First-principles data

Formula, Space group, Functional, Result
Co2Fe3V3, P-4m2, GGA-PBEsol, crystal density 8.006 g cm⁻³; ⟨dNN⟩ 2.432 Å; unit cell dimension a 4.014 Å; lattice constant c 5.642 Å; mean distance d_avg of the 8 nearest atoms from the V site 2.456 Å
SbNbTe4, Cmmm, DFT-LDA, crystal density 6.321 g cm⁻³; ⟨dNN⟩ 2.770 Å; unit cell dimension a 9.854 Å; b-axis length 9.858 Å; lattice constant c 3.922 Å; mean distance d_avg of the 3 nearest atoms from the Te site 2.852 Å
Mg6SbSn, Amm2, GGA-PBEsol, crystal density 3.491 g cm⁻³; ⟨dNN⟩ 3.054 Å; unit cell dimension a 5.270 Å; b-axis length 6.128 Å; lattice constant c 11.38 Å; mean distance d_avg of the 8 nearest atoms from the Sb site 3.068 Å
Nb2ZrCN2, I4/mmm, GGA-PBEsol, crystal density 7.860 g cm⁻³; ⟨dNN⟩ 2.198 Å; unit cell dimension a 3.170 Å; lattice constant c 13.33 Å; mean distance d_avg of the 6 nearest atoms from the Nb site 2.229 Å
InGaAlP3, P3m1, GGA-PBEsol, crystal density 3.844 g cm⁻³; ⟨dNN⟩ 2.384 Å; unit cell dimension a 3.956 Å; lattice constant c 9.704 Å; mean distance d_avg of the 4 nearest atoms from the P site 2.425 Å
NaO10Ta3Zn2, P4/mmm, GGA-PBE, crystal density 6.227 g cm⁻³; ⟨dNN⟩ 2.055 Å; unit cell dimension a 3.916 Å; lattice constant c 14.89 Å; mean distance d_avg of the 12 nearest atoms from the Zn site 2.777 Å
KO6Pb2Sc, Amm2, GGA-PBEsol, crystal density 6.440 g cm⁻³; ⟨dNN⟩ 2.172 Å; unit cell dimension a 8.458 Å; b-axis length 5.893 Å; lattice constant c 6.149 Å; mean distance d_avg of the 6 nearest atoms from the Pb site 2.172 Å
In2Ni3Sn2, C2/m, r2SCAN meta-GGA, crystal density 8.579 g cm⁻³; ⟨dNN⟩ 2.595 Å; unit cell dimension a 12.23 Å; b-axis length 4.088 Å; lattice constant c 5.232 Å; lattice angle β of the conventional cell 107.9 °